Calculations on hexagonal ScTiB4 (space group P6/mmm) with r2SCAN meta-GGA yield an out-of-plane (c-axis) ρλ product of 12.33 10⁻¹⁶ Ω m². With r2SCAN meta-GGA, we obtain for tetragonal BaIr2Sb2 (space group I4/mmm) an out-of-plane (c-axis) ρλ product of 15.09 10⁻¹⁶ Ω m². Calculations on tetragonal Mg4RhNi (space group P4/mmm) with DFT (PBEsol) yield an out-of-plane (c-axis) ρλ product of 12.38 10⁻¹⁶ Ω m², a VRH Poisson's ratio of 0.230, a longitudinal wave velocity of the polycrystalline aggregate of 5.344 km/s, a transverse sound velocity v_t of the polycrystalline aggregate of 3.165 km/s and a θ_D^el of 409.0 K. Calculations on hexagonal MoAlB4 (space group P6/mmm) with r2SCAN meta-GGA yield an out-of-plane (c-axis) ρλ product of 8.800 10⁻¹⁶ Ω m². With r2SCAN meta-GGA, we obtain for tetragonal CaAg2In (space group P4/mmm) an out-of-plane (c-axis) ρλ product of 8.287 10⁻¹⁶ Ω m². Calculations on tetragonal Ca2Zn3La (space group P4/mmm) with r2SCAN meta-GGA yield an out-of-plane (c-axis) ρλ product of 21.38 10⁻¹⁶ Ω m². With r2SCAN meta-GGA, we obtain for tetragonal LuZrGe (space group P4/nmm) (using the ScZrGe cell parameters) an out-of-plane (c-axis) ρλ product of 31.96 10⁻¹⁶ Ω m². Calculations on SrLaGe4 (space group I-4m2) with r2SCAN meta-GGA yield an out-of-plane (c-axis) ρλ product of 26.16 10⁻¹⁶ Ω m². With r2SCAN meta-GGA, we obtain for tetragonal CuGaZn (space group P4/nmm) (using the CuGaAl cell parameters) an out-of-plane (c-axis) ρλ product of 9.277 10⁻¹⁶ Ω m². With DFT (PBEsol), we obtain for trigonal WSi2C3 (space group P3m1) an out-of-plane (c-axis) ρλ product of 51.13 10⁻¹⁶ Ω m². With r2SCAN meta-GGA, we obtain for tetragonal CaHfPt2Al (space group I-4m2) an out-of-plane (c-axis) ρλ product of 18.89 10⁻¹⁶ Ω m². With r²SCAN+D3(BJ)-ATM, we obtain for tetragonal CaAg3Ge (space group P4mm) an out-of-plane (c-axis) ρλ product of 14.75 10⁻¹⁶ Ω m². Calculations on rhombohedral Sc2AuAl3 (space group R-3m) with r2SCAN meta-GGA yield an out-of-plane (c-axis) ρλ product of 8.272 10⁻¹⁶ Ω m². With DFT (PBEsol), we obtain for hexagonal La2LiZnSi2 (space group P-6m2) (remark: doubtful: two programs disagree under PBEsol) an out-of-plane (c-axis) ρλ product of 21.73 10⁻¹⁶ Ω m². Calculations on tetragonal LaAuZnAl2 (space group I-4m2) with r2SCAN meta-GGA yield an out-of-plane (c-axis) ρλ product of 12.20 10⁻¹⁶ Ω m². With r2SCAN meta-GGA, we obtain for rhombohedral TiNb2C2 (space group R-3m) an out-of-plane (c-axis) ρλ product of 24.90 10⁻¹⁶ Ω m².